DFT results

InVO4 (space group Cmmm) was studied in GGA-PBE, where its lattice constant a equals 6.645 Å, its lattice constant b equals 6.928 Å, its lattice constant c equals 3.020 Å, its density equals 5.488 g/cm³ and its mean distance to the nearest neighbour equals 1.922 Å. Experimentally, InVO4 (phase not stated) has a density of 4.61 g/cm³ (crystalline phase).